TeBr2 (#1)
functional: rev-vdW-DF2
E_f: -0.27 eV atom⁻¹

Zn5Al2S8 (#119)
functional: r2SCAN
theoretical density: 3.52 g/cc
formation energy ΔEcp relative to the most competing phases: 28 meV atom⁻¹
atomization energy per atom: 3.60 eV atom⁻¹

Th2MnC4 (#72)
functional: r2SCAN
cell volume per atom: 14.5 Å³ per atom

YAlSe3 (#6)
functional: r²SCAN+rVV10
net magnetization: 0.00 μB/atom